Crystal	Space group	Case	Functional	Remark	Result
Cr₄CN₃	Cmmm, no. 65	-	MACE-MPA-0 (machine-learned potential)	not the ground state	highest Γ-point phonon frequency of the simulation cell 555.4 cm^-1
In₃GaAs₂P₂	Pm, no. 6	2/2 superlattice	hybrid DFT (HSE06)	-	calculated band gap 0.85 eV
LaLuGeI2	-	sheet, two layers, turned 180°, I over Ge	PBE+D3(BJ)	doubtful	VBM depth below vacuum 4.33 eV
PdAuSn8	C222	-	DFT (PBE)	-	average DOS within approximately ±0.4 eV of the Fermi level 0.414 states/eV per atom